Calculations on a neutral Ba vacancy (18-fold site) in Ba₃Hg₁₀In (space group C2/m) (28-atom cell) with r2SCAN yield a mean outward shift of the defect site's first shell of neighbours of -0.031 Å and a largest shift of a host atom of 0.137 Å.
Calculations on a neutral As vacancy (site 2 of 3) in Ca2ScPd3As4 (space group P-4m2) (40-atom cell) with r2SCAN yield a mean outward shift of the defect site's first shell of neighbours of 0.002 Å and a largest shift of a host atom of 0.164 Å.
With r2SCAN, we obtain for a neutral O vacancy (site 7 of 9) in TiNbO4 (space group Cm) (36-atom cell) a mean outward shift of the defect site's first shell of neighbours of 0.082 Å and a largest shift of a host atom of 0.245 Å.
Calculations on a neutral Cu-on-Si antisite defect in Cu₃Si (space group Pmmn) (32-atom cell) with r2SCAN yield a mean outward shift of the defect site's first shell of neighbours of 0.015 Å and a largest shift of a host atom of 0.048 Å.
With PBEsol, we obtain for a neutral As vacancy (site 1 of 2) in CdHg₄As₂I₄ (space group P2₁) (44-atom cell) a mean outward shift of the defect site's first shell of neighbours of -0.471 Å and a largest shift of a host atom of 1.427 Å.
Calculations on a neutral P-on-As antisite defect in Al₆P₂AsSb₃ (space group P3m1) (48-atom cell) with PBEsol yield a mean outward shift of the defect site's first shell of neighbours of -0.059 Å and a largest shift of a host atom of 0.081 Å.
With r2SCAN, we obtain for a neutral Ni vacancy in Ni2ZnAl2 (space group P-3m1) (30-atom cell) a mean outward shift of the defect site's first shell of neighbours of 0.005 Å and a largest shift of a host atom of 0.114 Å.
Calculations on a neutral Sc vacancy in Sc₂Rh₅AlB₂ (space group P4/mbm) (40-atom cell) with r2SCAN yield a mean outward shift of the defect site's first shell of neighbours of -0.009 Å and a largest shift of a host atom of 0.072 Å.
With PBEsol, we obtain for a neutral Ir-on-Mn antisite defect in TaMnIrRh (space group I4̄m2) (32-atom cell) a mean outward shift of the defect site's first shell of neighbours of -0.002 Å and a largest shift of a host atom of 0.054 Å.
Calculations on a neutral Y-on-Ta antisite in YTaO4 (space group Pmn21) (24-atom cell) with HSE06 yield a mean outward shift of the defect site's first shell of neighbours of 0.234 Å and a largest shift of a host atom of 0.542 Å.
Calculations on a neutral In vacancy in Fe₃In (space group P6₃/mmc) (24-atom cell) with r2SCAN yield a mean outward shift of the defect site's first shell of neighbours of -0.102 Å and a largest shift of a host atom of 0.156 Å.
Calculations on a neutral Nb-on-W antisite defect in Nb₄WMo₅ (space group P4/mmm) (40-atom cell) with r2SCAN yield a mean outward shift of the defect site's first shell of neighbours of 0.016 Å and a largest shift of a host atom of 0.016 Å.
Calculations on a neutral Cr vacancy in CrNiN₂ (space group I4̄2d) (32-atom cell) with PBEsol yield a mean outward shift of the defect site's first shell of neighbours of 0.160 Å and a largest shift of a host atom of 0.180 Å.
Calculations on a neutral Ga-on-Rh antisite (site 3 of 3) in Y6Rh5Ga (space group C2/m) (24-atom cell) with r2SCAN yield a mean outward shift of the defect site's first shell of neighbours of 0.049 Å and a largest shift of a host atom of 0.052 Å.
With r2SCAN, we obtain for a neutral Sc-on-Hf antisite in Sc2HfTaC4 (space group P2/m) (32-atom cell) a mean outward shift of the defect site's first shell of neighbours of 0.030 Å and a largest shift of a host atom of 0.038 Å.
Calculations on a neutral P-on-Al antisite (site 2 of 2) in InAl4P2As3 (space group I-4m2) (30-atom cell) with r2SCAN yield a mean outward shift of the defect site's first shell of neighbours of 0.053 Å and a largest shift of a host atom of 0.121 Å.
With r2SCAN, we obtain for a neutral Sb-on-Cd antisite defect in CsKCd₂Sb₂ (space group P3̄m1) (24-atom cell) a mean outward shift of the defect site's first shell of neighbours of 0.091 Å and a largest shift of a host atom of 0.265 Å.
Calculations on a neutral Na vacancy (site 1 of 2) in Na₂TlBiI₆ (space group R3) (30-atom cell) with r2SCAN yield a mean outward shift of the defect site's first shell of neighbours of 0.065 Å and a largest shift of a host atom of 0.364 Å.
With r2SCAN, we obtain for a neutral S vacancy (site 1 of 5) in Pb₃Cd₃S₅Se (space group P1) (24-atom cell) a mean outward shift of the defect site's first shell of neighbours of -0.038 Å and a largest shift of a host atom of 0.448 Å.
With PBEsol, we obtain for a neutral Zr-on-Hf antisite in HfZrO2Se2 (space group Pmm2) (24-atom cell) a mean outward shift of the defect site's first shell of neighbours of 0.005 Å and a largest shift of a host atom of 0.040 Å.
Calculations on a neutral Pt-on-Mg antisite defect in MgPt₃O₈ (space group R3̄m) (48-atom cell) with r²SCAN+D3(BJ) yield a mean outward shift of the defect site's first shell of neighbours of -0.083 Å and a largest shift of a host atom of 0.087 Å.
With r2SCAN, we obtain for a neutral Al vacancy in ZrGaAl₂ (space group P4/mmm) (32-atom cell) a mean outward shift of the defect site's first shell of neighbours of -0.036 Å and a largest shift of a host atom of 0.074 Å.
With r2SCAN, we obtain for a neutral Co-on-Cu antisite defect in ZrCoCu₂ (space group I4/mmm) (36-atom cell) a mean outward shift of the defect site's first shell of neighbours of -0.016 Å and a largest shift of a host atom of 0.061 Å.
Calculations on a neutral Ba vacancy in Ba₂SrReO₆ (space group R3̄) (30-atom cell) with r2SCAN yield a mean outward shift of the defect site's first shell of neighbours of 0.141 Å and a largest shift of a host atom of 0.208 Å.